First-principles data

Calculations on the reaction Si-C + H2S → Si-SH + H-C of one molecule with one Si-C bond in hydrogenated amorphous SiC with 42 atomic percent hydrogen (simulated as Si40C44H60) (at one 1.86 Å bond picked as typical, with the attacked Si bonded to 1 H and 3 C, and the leaving C to 4 Si at angles of 95°, 104° and 109° to the bond, with the molecule beside it, before it reacts) with r2SCAN+rVV10 (remark: the glass is a bond-switching model) yield a net charge on the attacked Si by Bader partitioning of 2.76 e, an atoms-in-molecules (AIM) net charge of the leaving carbon of -2.69 e, a Bader charge on the S atom of the molecule of 0.04 e and an atoms-in-molecules (AIM) net charge of the transferred hydrogen of -0.02 e.
With r2SCAN+rVV10, we obtain for the reaction Si-H + H2S → Si-SH + H2 of one molecule with one Si-H bond in hydrogenated amorphous Si network (H12Si108) in which 10% of the atoms are H (at one 1.5 Å bond picked for a low transition state, with the attacked Si bonded to 1 H and 3 Si, and the leaving H to 1 Si, at the transition state) (remark: a learned potential made the glass; the highest of 3 saddles; a higher saddle may lie on the way; the gap nearly closes, so one determinant may be unreliable) a net charge on the attacked Si by Bader partitioning of -0.01 e, an atoms-in-molecules (AIM) net charge of the leaving hydrogen of -0.02 e, a Bader charge on the S atom of the molecule of -0.41 e and an atoms-in-molecules (AIM) net charge of the transferred hydrogen of -0.01 e.
With r2SCAN+rVV10, we obtain for the reaction Si-N + H2 → Si-H + H-N of one molecule with one Si-N bond in Hf2Si2O5N2 in non-crystalline form (at one 1.68 Å bond picked for a low transition state, with the attacked Si bonded to 2 O and 2 N, and the leaving N to 2 Si and 1 Hf at angles of 121° and 128° to the bond, at the transition state) (remark: a learned potential made the glass; other bonds change too; the attacked bond doesn't fully break) a net charge on the attacked Si by Bader partitioning of 3.20 e, an atoms-in-molecules (AIM) net charge of the leaving nitrogen of -2.01 e, a partial charge (Bader) on the attacking H of the molecule of -0.42 e and an atoms-in-molecules (AIM) net charge of the transferred hydrogen of 0.37 e.